First-principles data

When Mn₂OSeI₂ [Pmm2] is calculated with rev-vdW-DF2, the D(E) averaged from about 0.2 eV below to about 0.2 eV above EF is 0.290 states/eV per atom, the spin polarization near EF is 38.49 % and the largest atomic spin magnetic moment is 3.843 Bohr magnetons.

We ran SCAN on ordered Hf₀.₅Zr₀.₅N [Pmmn] (biaxially strained by -1% in the (001) plane) and found that its D(E) averaged from about 0.2 eV below to about 0.2 eV above EF is 0.242 states/eV per atom.

We ran r2SCAN+D3(BJ) on PbHgF₆ [P4/mmm] (using the HgGeF₆ cell parameters) and found that its D(E) averaged from about 0.2 eV below to about 0.2 eV above EF is 0.106 states/eV per atom.

We ran r2SCAN on GaFe₃Mo₃Ge [Pm] (using the Mo₃Fe₃SnGe cell parameters) and found that its D(E) averaged from about 0.2 eV below to about 0.2 eV above EF is 0.513 states/eV per atom, its spin polarization near EF is -7.03 % and its largest atomic spin magnetic moment is 2.756 Bohr magnetons.

We ran LDA on AuRuC2O6 [R-3] and found that its D(E) averaged from about 0.2 eV below to about 0.2 eV above EF is 0.527 states/eV per atom, its spin polarization near EF is -61.42 % and its largest atomic spin magnetic moment is 0.610 Bohr magnetons.

When CeB6 [Pm-3m] is calculated with WC (remark: doubtful), the D(E) averaged from about 0.2 eV below to about 0.2 eV above EF is 0.723 states/eV per atom and the spin polarization near EF is 59.05 %.

We ran PBEsol on PdAuSn2 [P-3m1] (+2% uniaxial strain along [0001]) and found that its D(E) averaged from about 0.2 eV below to about 0.2 eV above EF is 0.326 states/eV per atom, its Fermi velocity averaged over the Fermi surface is 10.06 10⁵ m/s, its total energy per atom referenced to zero strain is 2.544 meV per atom and its longitudinal stress in uniaxial tension (+) or compression (−) is 2.062 GPa.

We ran RPBE on Pb5C3Ge2 [P3m1] and found that its D(E) averaged from about 0.2 eV below to about 0.2 eV above EF is 0.247 states/eV per atom.

We ran PBEsol on CrLa₂O₄ [I4/mmm] and found that its D(E) averaged from about 0.2 eV below to about 0.2 eV above EF is 0.400 states/eV per atom, its spin polarization near EF is -12.62 % and its largest atomic spin magnetic moment is 2.115 Bohr magnetons.

When Al₂CaSi₂ [P-3m1] (using the SrAl₂Si₂ cell parameters) is calculated with PBE, the D(E) averaged from about 0.2 eV below to about 0.2 eV above EF is 0.107 states/eV per atom.

When V4ZrCN4 [R3m] (at 7.5 GPa) is calculated with SCAN, the D(E) averaged from about 0.2 eV below to about 0.2 eV above EF is 0.627 states/eV per atom.

We ran SCAN on ordered Ga₀.₅Al₀.₅Sb [C2/m] (biaxially strained by -1% in the (001) plane) (remark: doubtful: the k-mesh, or the interpolation on it, may be too coarse) and found that its D(E) averaged from about 0.2 eV below to about 0.2 eV above EF is 0.335 states/eV per atom and its Fermi velocity averaged over the Fermi surface is 10.08 10⁵ m/s.